First-principles data

We ran PET-OMAD-S (machine-learned potential) on Nb10SnPb (space group C2/m, no. 12) (-0.75% uniaxial strain parallel to [100]) (remark: without LO-TO splitting) and found that its maximum zone-center phonon frequency (no LO-TO splitting) is 234 cm^-1.

When InAl2P3 (space group Imm2, no. 44) (at p = 4 GPa) is calculated with DFT-PBEsol (remark: without LO-TO splitting), the maximum zone-center phonon frequency (no LO-TO splitting) is 467 cm^-1.

When half-Heusler HfPtGe (space group F-43m, no. 216) is calculated with DFT-PBEsol (remark: without LO-TO splitting), the maximum zone-center phonon frequency (no LO-TO splitting) is 184 cm^-1.

When SrAuCuGe2 (space group I-4m2) (+0.75% biaxial strain in the (001) plane) is calculated with hybrid DFT (HSE06) (remark: without LO-TO splitting), the maximum zone-center phonon frequency (no LO-TO splitting) is 223 cm^-1.

When Bi2Si2O7 (space group C2/m, no. 12) (at p = 3 GPa) is calculated with DFT (r2SCAN) (remark: without LO-TO splitting), the maximum zone-center phonon frequency (no LO-TO splitting) is 1048 cm^-1.

We ran vdW-DF3-opt2 on Cs2PbF6 (space group P-3m1, no. 164) (remark: without LO-TO splitting) and found that its maximum zone-center phonon frequency (no LO-TO splitting) is 475 cm^-1.

We ran SevenNet-0 (machine-learned potential) on LiNi2Sb (space group Fm-3m, no. 225) (remark: without LO-TO splitting) and found that its maximum zone-center phonon frequency (no LO-TO splitting) is 358 cm^-1.

We ran hybrid DFT (HSE06) on Hf2GaC (space group R-3m, no. 166) (remark: without LO-TO splitting) and found that its maximum zone-center phonon frequency (no LO-TO splitting) is 609 cm^-1.

We ran DFT-PBEsol on AgCNSe (space group Pnnm) (remark: without LO-TO splitting) and found that its maximum zone-center phonon frequency (no LO-TO splitting) is 2167 cm^-1.

We ran PET-OMAD-S (machine-learned potential) on MoPt2-type WPt2 ((001) plane strained biaxially by +2%) (remark: without LO-TO splitting) and found that its maximum zone-center phonon frequency (no LO-TO splitting) is 191 cm^-1.

When K3MgCdBiO6 (space group C2, no. 5) is calculated with DFT (r2SCAN) (remark: without LO-TO splitting), the maximum zone-center phonon frequency (no LO-TO splitting) is 527 cm^-1.

We ran PET-MAD-S 1.6 (machine-learned potential) on Ti3Ru (space group Cmcm) (remark: without LO-TO splitting) and found that its maximum zone-center phonon frequency (no LO-TO splitting) is 294 cm^-1.